DFT results

With r2SCAN meta-GGA, we obtain for Zr2SiAsSeS (P-4m2, #115) a ΔH_f of -1.26 eV per atom.

Calculations on Ag2CuPO4 (P1) with HSE06 hybrid DFT yield a calculated direct band gap of 2.22 eV and a calculated band gap including spin-orbit coupling of 1.60 eV.

Calculations on Ca3Au2O4 (C2/m, #12) with r2SCAN meta-GGA yield a magnetization M of 0.00 μB/atom.

With HSE06 hybrid DFT, we obtain for orthorhombic indium(II) sulfide a calculated electronic band gap of 1.80 eV. In the lab, InS (Pnnm) shows a band gap of 2.07 eV (β, orthorhombic, indirect).

With r2SCAN meta-GGA, we obtain for Co4Si(001) (P-1, #2) a vacuum work function of 4.94 eV.

Calculations on Sr2SbO2(PO4) (P21, #4) with r2SCAN meta-GGA yield an average volume per atom of 16.1 A^3/atom.

With r2SCAN+D4, we obtain for SiTeS (P-1, #2) a magnetization M of 0.00 μB/atom.

With r2SCAN meta-GGA, we obtain for Tl12Si5O16 (I-43m, #217) a ΔH_f of -1.73 eV per atom.